First-principles data

When AuIrLa₃ (#62) is calculated with DFT (r2SCAN), the EFG Vzz (Ir) is -14.9 ×10²¹ V/m², the (Vxx − Vyy)/Vzz at the Ir site is 0.09, the Ir NQCC (absolute value) is 294 MHz, the highest zero-field quadrupole resonance frequency of the Ir nuclei is 147 MHz, the EFG Vzz (Au) is -20.6 ×10²¹ V/m² and the (Vxx − Vyy)/Vzz at the Au site is 0.59.
When RuS2 (Pa-3) is measured, the smallest direct gap is 1.85 eV. When laurite (RuS₂) (on the r2SCAN structure) is calculated with G0W0@HSE06, the calculated Eg^dir is 1.87 eV.
When Au-197 Moessbauer spectrometry of AuKRbAs (#40) is calculated with r2SCAN+rVV10, the Mössbauer quadrupole splitting of gold is -5.46 mm/s, the EFG Vzz (Au) is -51.4 ×10²¹ V/m² and the (Vxx − Vyy)/Vzz at the Au site is 0.11.
We ran DFT (r2SCAN) on SrScRuO6 (P312) and found that its r.m.s. amplitude of thermal vibration of O along the c-axis at T = 298 K is 0.118 Å and its root mean square atomic displacement (O, ⊥ c, 298 K) is 0.108 Å.
We ran HSE06 + SOC on V₃AgO₈ (#11) and found that its equilibrium electron-hole pair density of the undoped crystal at 900 K is 4.3e+15 cm^-3.
When PtIrCaGe₂ (#129) is calculated with DFT (r2SCAN), the EFG Vzz (Ir) is 12.1 ×10²¹ V/m² and the (Vxx − Vyy)/Vzz at the Ir site is 0.00.
We ran HSE06 + SOC on free holes in Al₂Sr₃Ge₂ (#71) and found that its thermopower S with 1e+20 carriers/cm³ at 900 K is -6 uV/K.
We ran r2SCAN+U on FeCoMgO₄ (#91) and found that its minimum Fe–O interatomic distance is 1.89 Å, its minimum Co–O interatomic distance is 1.92 Å and its minimum Mg–O interatomic distance is 2.04 Å.
We ran r2SCAN+rVV10 shifted to the HSE06 gap on CuAg₂SrCl₆ (#1) and found that its index of refraction at 589 nm is 1.35, its α_direct at λ = 589 nm is 14 per μm and its ideal solar cell efficiency η (thickness L = 0.5 μm, direct absorption) is 25.9 %.
We ran r2SCAN + SOC on FeLi₃N₂ (#72) and found that its Fe orbital magnetic moment (spin quantization axis along [4 3̄ 0]) is 0.018 μ_B and its local orbital moment on Fe with [1 0.34 0] as the spin quantisation axis is 0.018 μ_B.
We ran r2SCAN with HSE06 band edges on an Al_Ge center in CaGeO₃ (#2) (site 2i at 0.48 0.44 0.81, in the growth that favours it most) (remark: further charges may be stable) and found that its defect formation energy of the 0 charge state for EF at the valence band edge is 2.82 eV and its defect formation energy of the -1 charge state for EF at the valence band edge is 4.08 eV.
When CrCsP₂S₇ (#5) (at 300 K) is calculated with DFT (r2SCAN), the κL is 0.81 W/mK, the lattice contribution to thermal conductivity in the isotopically pure limit is 0.82 W/mK, the lattice thermal conductivity of a polycrystal with 100 nm grains is 0.76 W/mK, the phonon thermal diffusivity Dph is 0.60 mm²/s, the isochoric heat capacity per unit volume is 1.36 MJ/(m³ K) and the mode-heat-capacity-weighted average anharmonic linewidth as a percentage of frequency is 2.6.